DFT results

According to MACE-MPA-0 (machine-learned potential), rhombohedral ordered CaPtSi0.75Ge0.25 [R3] has a cell volume per atom of 22.0 Å3/atom.

At the TM level, hexagonal ZrRuSi [P-62m] (uniaxially strained by +4.5% along [11-20]) (remark: doubtful: the k-mesh, or the interpolation on it, may be too coarse) shows a R(589 nm) of 53.61 %, a refractive index at 589 nm of 4.195 and an Im(ñ) at 589 nm of 3.030.

At the PBEsol+D3 level, Rb2K2ZnP2 [R-3m] shows a theoretical band-gap energy of 0.94 eV.

According to PET-MAD-S 1.6 (machine-learned potential), CsNa2AsO4 [I-42m] has a minimum optical phonon frequency ω_min at the Γ point (imaginary modes negative) of 79.29 cm^-1.